Calculated properties

orthorhombic Mg3Pt5 [Pbam]; r²SCAN; mean Bader charge (Mg) 1.63 e; mean Bader charge (Pt) -0.98 e